* the gas-phase dissociative ionization e⁻ + AlBr3(OMe2) → AlBr2(OMe2)⁺ + Br + 2 e⁻: PBE0-D3(BJ)//ωB97X-D3(BJ) (remark: not checked against measurements) thermochemical threshold energy at 0 K 10.37 eV
* reaction CF3CF=CHF(g) + e⁻ → CF3CFCH⁻(g) + F(g), parent molecule: (Z)-1,2,3,3,3-pentafluoropropene: CCSD(T)//ωB97X-D3(BJ) (remark: not checked against measurements) thermochemical threshold energy at 0 K 2.91 eV
* ion-pair production in the gas phase (e + AsCl2Br → AsClBr⁺ + Cl⁻ + e): ωB97M-V//ωB97X-D3(BJ) (remark: not checked against measurements) thermochemical threshold energy at 0 K 8.04 eV
* the gas-phase dissociative ionization e⁻ + Hguan → (CH3)2CHNHC(N(CH3)2)NC(CH3)2⁺ + H + 2 e⁻, parent molecule: N,N'-diisopropyl-N'',N''-dimethylguanidine: B2GP-PLYP-D3(BJ)//ωB97X-D3(BJ) (remark: this method's mean absolute error is over its lab check's limit) thermochemical threshold energy at 0 K 7.87 eV
* the gas-phase dissociative ionization e⁻ + GeClI2 → GeClI⁺ + I + 2 e⁻: CCSD(T)//ωB97X-D3(BJ) (remark: not checked against measurements) thermochemical threshold energy at 0 K 10.30 eV
* gas-phase dissociative ionization e⁻ + TiCl3(OEt) → TiCl2(OEt)⁺ + Cl + 2 e⁻: ωB97M-V//ωB97X-D3(BJ) (remark: not checked against measurements) thermochemical threshold energy at 0 K 12.03 eV
* gas-phase dissociative ionization e⁻ + SnCl3(StBu) → SnCl2(StBu) + Cl⁺ + 2 e⁻: B2GP-PLYP-D3(BJ)//ωB97X-D3(BJ) (remark: not checked against measurements) thermochemical threshold energy at 0 K 16.43 eV
* gas-phase dissociative electron attachment e⁻ + SiMe(OH)3 → SiMe(OH)2⁻ + OH: PBE0-D3(BJ)//ωB97X-D3(BJ) (remark: not checked against measurements) thermochemical threshold energy at 0 K 4.65 eV
* gas-phase dissociative electron attachment e⁻ + RhCp(CO)2 → Rh(CO)2 + Cp⁻: B2GP-PLYP-D3(BJ)//ωB97X-D3(BJ) (remark: not checked against measurements) thermochemical threshold energy at 0 K 2.26 eV
* ion-pair production in the gas phase (e + SiCl2(NCO) → SiCl(NCO)⁺ + Cl⁻ + e): CCSD(T)//ωB97X-D3(BJ) (remark: not checked against measurements) thermochemical threshold energy at 0 K 8.67 eV
* dissociative (e,2e) ionization of gas-phase Ir(NH2) to NH2⁺ and neutral Ir: CCSD(T)//ωB97X-D3(BJ) (remark: not checked against measurements) thermochemical threshold energy at 0 K 14.23 eV
* gas-phase dissociative electron attachment e⁻ + AlMe2(CH2tBu) → AlMe(CH2tBu)⁻ + CH3: B2GP-PLYP-D3(BJ)//ωB97X-D3(BJ) (remark: not checked against measurements) thermochemical threshold energy at 0 K 2.54 eV